Simulation summary

rSCAN predicts that WC-type molybdenum mononitride in P-6m2 has a density of states within about 0.2 eV of the Fermi level of 0.538 states/eV per atom and a mean Fermi velocity of 6.362 10⁵ m/s.
PET-OMAD-S (machine-learned potential) gives HfSi2C3 in Pmm2 a shear modulus (Hill average) of 70.18 GPa, a Young's modulus (Hill average) of 186.6 GPa, a Poisson's ratio (Hill average) of 0.329, a longitudinal speed of sound in a polycrystal of 6.661 km/s, a transverse speed of sound in a polycrystal of 3.359 km/s and an elastic Debye temperature of 489.2 K.